Computed values

At the TM level, AuCu4In (F-43m) shows a density of states within about 0.2 eV of the Fermi energy of 0.405 states/eV per atom.
According to r2SCAN+rVV10, Al3 Pd2 Pt1 (P4/mmm) has a density of states within about 0.2 eV of the Fermi energy of 0.303 states/eV per atom.
At the DFT-LDA level, Al1 Ga1 Y2 (P4/mmm) shows a density of states within about 0.2 eV of the Fermi energy of 0.355 states/eV per atom and a mean magnitude of the group velocity on the Fermi surface of 4.807 10⁵ m/s.
According to r²SCAN, N3 Ti1 W1 Zr1 (P-6) (in the unit cell of TiNbWN3) has a density of states within about 0.2 eV of the Fermi energy of 0.481 states/eV per atom, an intraband plasma frequency ω_p (isotropic average) of 3.491 eV, an in-plane Drude plasma frequency of 3.646 eV, a c-axis Drude plasma frequency of 3.160 eV, a direction-averaged ρλ of 14.59 10⁻¹⁶ Ω m² and a basal-plane ρλ of 13.65 10⁻¹⁶ Ω m².
At the HSE12 level, As1 In3 N1 Sb1 (P3m1) shows a density of states within about 0.2 eV of the Fermi energy of 0.133 states/eV per atom.
According to HISS, hafnium digermanide (Cmcm) has a density of states within about 0.2 eV of the Fermi energy of 0.246 states/eV per atom.
At the LAK level, Pd1 Pt1 Te2 (Pmmm) shows a density of states within about 0.2 eV of the Fermi energy of 0.132 states/eV per atom.
According to GGA-PBEsol, molybdenum mononitride (P63/mmc) (under uniaxial strain of +1% in the [0001] direction, other dimensions fixed) has a density of states within about 0.2 eV of the Fermi energy of 0.380 states/eV per atom, an energy difference ΔE with respect to the unstrained lattice of 2.430 meV/atom and a σ_uniaxial (tensile > 0) of 7.910 GPa.
At the vdW-DF-cx level, Ca2 Ni1 Pd1 Zn1 (Imm2) (under 5 GPa) shows a density of states within about 0.2 eV of the Fermi energy of 0.449 states/eV per atom.
At the rSCAN level, Ca1 Cl2 Sr1 (R-3m) shows a density of states within about 0.2 eV of the Fermi energy of 0.377 states/eV per atom and a mean magnitude of the group velocity on the Fermi surface of 2.584 10⁵ m/s.
According to vdW-DF3-opt1, Ir2 Li1 Zr1 (P4/mmm) (in the unit cell of ZrIr2Zn) has a density of states within about 0.2 eV of the Fermi energy of 0.574 states/eV per atom.
According to HSE, CaFe2Al3 (P4/mmm) has a density of states within about 0.2 eV of the Fermi energy of 0.243 states/eV per atom, a spin polarization ratio near the Fermi energy of -0.51 %, an isotropic shear modulus μ (Hill approximation) of 46.92 GPa, a Hill-averaged Young's modulus of 116.4 GPa, a C11 of 112.5 GPa and a C12 of 72.53 GPa.
At the GGA-PBEsol level, half-Heusler VNiSb (under 2.5 GPa) shows a density of states within about 0.2 eV of the Fermi energy of 0.996 states/eV per atom, a mean magnitude of the group velocity on the Fermi surface of 1.173 10⁵ m/s, a spin polarization ratio near the Fermi energy of 85.38 % and a maximum local spin moment of 1.716 μB.
At the GGA-PBEsol level, Al1 Pd2 (I4/mmm) shows a density of states within about 0.2 eV of the Fermi energy of 0.368 states/eV per atom and a mean magnitude of the group velocity on the Fermi surface of 7.046 10⁵ m/s.
According to GGA-PBEsol, B4 Nb3 (Immm) (biaxially strained by -1.6% in the (100) plane) has a density of states within about 0.2 eV of the Fermi energy of 0.279 states/eV per atom, an energy difference ΔE with respect to the unstrained lattice of 10.87 meV/atom and a mean in-plane normal stress in the tension-positive convention of -10.93 GPa.
At the MS-B86bl level, B6 Mg1 Y2 (P6/mmm) shows a density of states within about 0.2 eV of the Fermi energy of 0.323 states/eV per atom.
At the AM05 level, Nb3 Pd2 (I4/mmm) (biaxially strained by +1.5% in the (001) plane) shows a density of states within about 0.2 eV of the Fermi energy of 0.826 states/eV per atom.
According to WC, Al2 Cu2 Pt1 Rh1 Ti2 (P-4m2) (remark: doubtful: the average over energy may be far from the value at the Fermi level itself, and can even change the other way) has a density of states within about 0.2 eV of the Fermi energy of 0.659 states/eV per atom.
At the HSE level, Cu1 Hf1 In1 Ni1 (F-43m) shows a density of states within about 0.2 eV of the Fermi energy of 0.289 states/eV per atom and a mean magnitude of the group velocity on the Fermi surface of 5.835 10⁵ m/s.
At the GGA-PBEsol level, Ag1 Mg1 O6 Se2 (C2/m) shows a density of states within about 0.2 eV of the Fermi energy of 0.237 states/eV per atom.
At the HSEsol+SOC level, Rh2 Ta1 (Cmmm) (biaxially strained by +0.8% in the (001) plane) shows a density of states within about 0.2 eV of the Fermi energy of 0.301 states/eV per atom, an energy difference ΔE with respect to the unstrained lattice of 2.586 meV/atom and a mean in-plane normal stress in the tension-positive convention of 3.556 GPa.
At the MN15-L level, Ba1 Ir1 O6 Rh1 (P312) (uniaxial strain ∥ [0001]: -0.5%) shows a density of states within about 0.2 eV of the Fermi energy of 0.339 states/eV per atom.
According to r²SCAN, Ni1 Pd1 Pt8 (P4/m) (biaxially strained by +0.8% in the (001) plane) (remark: doubtful: the run may have ended in a false, metastable or unconverged electronic or spin state) has a density of states within about 0.2 eV of the Fermi energy of 1.359 states/eV per atom, a spin polarization ratio near the Fermi energy of -23.09 %, a maximum local spin moment of 1.073 μB and an energy difference ΔE with respect to the unstrained lattice of 1.379 meV/atom.
According to DFT-LDA, Hf1 Ir2 Sc3 (Fmm2) has a density of states within about 0.2 eV of the Fermi energy of 1.210 states/eV per atom.
According to SOGGA, Ba2PdAgC (P4/mmm) has a density of states within about 0.2 eV of the Fermi energy of 0.503 states/eV per atom.
At the GGA-PBEsol level, Sb1 Ti1 Zn2 (I-4m2) (in the unit cell of ZrZn2Sb) shows a density of states within about 0.2 eV of the Fermi energy of 0.523 states/eV per atom, a mean magnitude of the group velocity on the Fermi surface of 3.746 10⁵ m/s, an intraband plasma frequency ω_p (isotropic average) of 3.598 eV, an in-plane Drude plasma frequency of 3.890 eV, a c-axis Drude plasma frequency of 2.928 eV and a direction-averaged ρλ of 16.78 10⁻¹⁶ Ω m².
At the TM level, Ca1 Cu2 Pt3 (P6/mmm) (in the unit cell of BaPt3Cu2) (remark: doubtful) shows a density of states within about 0.2 eV of the Fermi energy of 0.608 states/eV per atom.
According to r2SCAN+SOC, Pd1 Pt1 Rh1 Y1 (Pmmm) has a density of states within about 0.2 eV of the Fermi energy of 1.029 states/eV per atom and a mean magnitude of the group velocity on the Fermi surface of 3.341 10⁵ m/s.
According to DFT-LDA, tungsten diarsenide (C2/m) has a density of states within about 0.2 eV of the Fermi energy of 0.396 states/eV per atom.
According to HSE, Ca1 Pd1 Pt1 Sc2 (Cmcm) has a density of states within about 0.2 eV of the Fermi energy of 0.559 states/eV per atom.
According to r2SCAN+rVV10, Se6 Sn2 Ti1 (C2/m) (uniaxial strain ∥ [010]: -2.4%) has a density of states within about 0.2 eV of the Fermi energy of 0.158 states/eV per atom.
At the r²SCAN level, In3 P1 Sb2 (P3m1) shows a density of states within about 0.2 eV of the Fermi energy of 0.035 states/eV per atom.